DFT results

Compound & Case & Functional & Remark & Result \\
\hline
α-cristobalite SiO2(101) with 4.9 single silanols per nm² & Zr atom (in C6H17N3Zr; bonded to 3 N, and to 2 O of the surface) of the adsorbed product of the step O-Zr(NMe2)3* + H → O-Zr(NMe2)2(NMeCH2)* + H2 (earlier: Zr(NMe2)4 binds at O-H and loses NMe2 as HNMe2), coverage 0.61 per nm² & PBEsol ΔSCF on r²SCAN+rVV10 geometries & not checked against measurements; the product may have lower forms; less sure for a transition metal in a compound & core-level Zr 3d5/2 binding-energy shift relative to Zr bonded to 4 N in gaseous Zr(NMe2)4 0.54 eV \\
hydroxylated ($\bar{1}$11) surface of monoclinic ZrO$_{2}$ with 4.5 bridging OH groups per nm² & surface Zr atom (bonded to 6 O, and to N of the adsorbate; 1.5 Å below the adsorbate-free surface's top heavy atom) beside the adsorbed product of the step O-Zr(NMe2)3* → O-Zr(NMe2)(NMeCH2)* + HNMe2 (earlier: Zr(NMe2)4 binds at O-H and loses NMe2 as HNMe2), coverage = 0.75/nm2 & HSE06 ΔSCF on r²SCAN+rVV10 geometries & its lab check passed, but had no case like this; the product may have lower forms; less sure for a transition metal in a compound & Zr 3d5/2 binding energy shift relative to the substrate peak -0.05 eV \\